First-principles data

Crystal	Symmetry	Method	Result
melilite-type Be₂GeO₇Y₂	-	DFT (r2SCAN)	Vzz(Y) -12.0 ×10²¹ V/m²; EFG asymmetry parameter η at the Y site 0.02; Vzz(Be) -0.45 ×10²¹ V/m²; EFG asymmetry parameter η at the Be site 0.66; absolute value of eQV_zz/h at the beryllium nucleus 0.576 MHz; highest zero-field quadrupole resonance frequency of the Be nuclei 0.308 MHz
BeCl₃Tl	No. 12	r²SCAN+rVV10	Vzz(Tl) 4.03 ×10²¹ V/m²; EFG asymmetry parameter η at the Tl site 0.58; Vzz(Be) -0.23 ×10²¹ V/m²; EFG asymmetry parameter η at the Be site 0.91; absolute value of eQV_zz/h at the beryllium nucleus 0.295 MHz; highest zero-field quadrupole resonance frequency of the Be nuclei 0.167 MHz
BaMgSnTe₃	No. 11	r²SCAN+rVV10	Vzz(Ba) 3.09 ×10²¹ V/m²; EFG asymmetry parameter η at the Ba site 0.38; absolute value of eQV_zz/h at the barium nucleus 17.6 MHz; highest zero-field quadrupole resonance frequency of the Ba nuclei 9.03 MHz; Vzz(Mg) -0.69 ×10²¹ V/m²; EFG asymmetry parameter η at the Mg site 0.74
cubic double perovskite Ba₂O₆ReZn	-	DFT (r2SCAN)	Vzz(Ba) -2.47 ×10²¹ V/m²; EFG asymmetry parameter η at the Ba site 0.00; absolute value of eQV_zz/h at the barium nucleus 14.1 MHz; highest zero-field quadrupole resonance frequency of the Ba nuclei 7.04 MHz; Vzz(Zn) -0.22 ×10²¹ V/m²; EFG asymmetry parameter η at the Zn site 0.00
Fe2Ni5Pd5	C2/m	DFT (r2SCAN)	Vzz(Fe) -1.01 ×10²¹ V/m²; EFG asymmetry parameter η at the Fe site 0.13
CoCuNi₄	No. 123	DFT (r2SCAN)	Vzz(Co) -0.59 ×10²¹ V/m²; EFG asymmetry parameter η at the Co site 0.00; absolute value of eQV_zz/h at the cobalt nucleus 5.97 MHz; highest zero-field quadrupole resonance frequency of the Co nuclei 1.28 MHz; Vzz(Cu) -0.16 ×10²¹ V/m²; EFG asymmetry parameter η at the Cu site 0.00
Co₂Sc₂Si	No. 71	DFT (r2SCAN)	Vzz(Sc) -2.94 ×10²¹ V/m²; EFG asymmetry parameter η at the Sc site 0.71; absolute value of eQV_zz/h at the scandium nucleus 15.6 MHz; highest zero-field quadrupole resonance frequency of the Sc nuclei 3.17 MHz; Vzz(Co) 0.50 ×10²¹ V/m²; EFG asymmetry parameter η at the Co site 0.89
Ca₂In₆Mg	No. 164	DFT (r2SCAN)	Vzz(Ca) 0.81 ×10²¹ V/m²; EFG asymmetry parameter η at the Ca site 0.00; absolute value of eQV_zz/h at the calcium nucleus 0.799 MHz; highest zero-field quadrupole resonance frequency of the Ca nuclei 0.171 MHz; Vzz(Mg) -0.60 ×10²¹ V/m²; EFG asymmetry parameter η at the Mg site 0.00
Br₄Cs₂GeHg₂	No. 139	r²SCAN+rVV10	Vzz(Cs) 3.44 ×10²¹ V/m²; EFG asymmetry parameter η at the Cs site 0.00; absolute value of eQV_zz/h at the cesium nucleus 0.285 MHz; highest zero-field quadrupole resonance frequency of the Cs nuclei 0.061 MHz; Vzz(Ge) -10.8 ×10²¹ V/m²; EFG asymmetry parameter η at the Ge site 0.00
Br₆Cs₂NiRb	No. 164	r²SCAN+U+rVV10	Vzz(Cs) 6.27 ×10²¹ V/m²; EFG asymmetry parameter η at the Cs site 0.00; absolute value of eQV_zz/h at the cesium nucleus 0.520 MHz; highest zero-field quadrupole resonance frequency of the Cs nuclei 0.111 MHz; Vzz(Rb) -6.51 ×10²¹ V/m²; EFG asymmetry parameter η at the Rb site 0.00
smirnite (Bi₂O₅Te)	-	r²SCAN+rVV10	Vzz(Te) -45.0 ×10²¹ V/m²; EFG asymmetry parameter η at the Te site 0.03
NbNiTeSe	Pmna	r²SCAN+rVV10	Vzz(Ni) -2.09 ×10²¹ V/m²; EFG asymmetry parameter η at the Ni site 0.81; absolute value of eQV_zz/h at the nickel nucleus 8.19 MHz; highest zero-field quadrupole resonance frequency of the Ni nuclei 4.52 MHz; Vzz(Nb) 7.35 ×10²¹ V/m²; EFG asymmetry parameter η at the Nb site 0.33
Li₁₂Mg₃Si₄	No. 220	DFT (r2SCAN)	Vzz(Li) 0.10 ×10²¹ V/m²; EFG asymmetry parameter η at the Li site 0.47; absolute value of eQV_zz/h at the lithium nucleus 0.092 MHz; highest zero-field quadrupole resonance frequency of the Li nuclei 0.048 MHz; Vzz(Mg) -0.52 ×10²¹ V/m²; EFG asymmetry parameter η at the Mg site 0.00
O₈P₂PbTh	No. 2	DFT (r2SCAN)	Vzz(Pb) 7.65 ×10²¹ V/m²; EFG asymmetry parameter η at the Pb site 0.64; Vzz(Th) 26.9 ×10²¹ V/m²; EFG asymmetry parameter η at the Th site 0.95; absolute value of eQV_zz/h at the thorium nucleus 2022 MHz; highest zero-field quadrupole resonance frequency of the Th nuclei 540 MHz
Cl₆PbPt	No. 166	r²SCAN+rVV10	Vzz(Pb) -20.7 ×10²¹ V/m²; EFG asymmetry parameter η at the Pb site 0.00; Vzz(Cl) 25.7 ×10²¹ V/m²; EFG asymmetry parameter η at the Cl site 0.43; absolute value of eQV_zz/h at the chlorine nucleus 50.8 MHz; highest zero-field quadrupole resonance frequency of the Cl nuclei 26.2 MHz
SrNi₂(PO₄)₂·2H₂O	No. 12	r²SCAN+U	Vzz(Sr) -3.61 ×10²¹ V/m²; EFG asymmetry parameter η at the Sr site 0.81; absolute value of eQV_zz/h at the strontium nucleus 26.6 MHz; highest zero-field quadrupole resonance frequency of the Sr nuclei 4.19 MHz; Vzz(Ni) -1.19 ×10²¹ V/m²; EFG asymmetry parameter η at the Ni site 0.61